DFT results

According to DFT (PBEsol), Ta5VC6 (P-3m1) has a formation energy of -0.6 eV/atom.